Computed values

Formula & Space group & System & Method & Remark & Result \\
\hline
LiCd2GaSe3S & Cc & - & HSE06 hybrid DFT & - & V/N 25.3 Å³ per atom \\
Ru2SiGe & P-3m1 & - & PET-OMAD-S (machine-learned potential) & - & V/N 12.9 Å³ per atom \\
Sn4Ge4SeSTe6 & P-1 & - & DFT-LDA & doubtful: it includes the strain energy of another functional's geometry & ΔH_f -0.19 eV per atom \\
CrGeAl2 & I4/mmm & at 10 GPa & r2SCAN meta-GGA & - & magnetization M 0.00 μB/atom \\
HfOI2 & R3m & - & HSE06+D3 & - & calculated bandgap energy 1.91 eV \\
Sc2GaAlN4 & I-4 & -1.5% uniaxial strain along [110] & DSH & - & calculated bandgap energy 4.63 eV \\
V2Al & Cmcm & - & AM05 & - & ΔH_f -0.15 eV per atom \\
LaCuSb2O7Cl & P4/mmm & - & MS0 & - & calculated bandgap energy 0.00 eV \\
Mo4Rh8Co3Ni & Cm & - & BEEF-vdW & doubtful: it includes the strain energy of another functional's geometry & ΔH_f -0.14 eV per atom \\
CuNi2In & I-4m2 & - & rMS-RPBEl & - & V/N 13.0 Å³ per atom \\
CaBeSbH & P3m1 & - & DFT (PBEsol) & - & C13 24.81 GPa; C33 82.27 GPa; C44 40.32 GPa; VRH Poisson's ratio 0.194; speed of sound (longitudinal, polycrystalline) 5.169 km/s; polycrystalline shear wave velocity 3.184 km/s \\
niobium monoselenide & P-6m2 & - & r2SCAN meta-GGA & - & density of electronic states g(E) within roughly 0.2 eV on either side of the Fermi level 0.658 states/eV per atom; Fermi velocity averaged over the Fermi surface 5.095 10⁵ m/s \\
Mg4Pt2PdZn & R-3m & - & DFT (PBEsol) & - & calculated bandgap energy 0.00 eV \\
Zr2TiSn2Se10 & P3m1 & - & r2SCAN+D3(BJ) & - & ΔH_f -1.05 eV per atom \\
In6IrTeSe & P-62c & - & PET-MAD-S 1.6 (machine-learned potential) & without LO-TO splitting & maximum zone-center phonon frequency (no LO-TO splitting) 160 1/cm \\
Mg3CuN & Pm-3m & - & PET-OMat-S (machine-learned potential) & - & speed of sound (longitudinal, polycrystalline) 6.544 km/s; polycrystalline shear wave velocity 3.925 km/s; Debye temperature (elastic) 521.9 K \\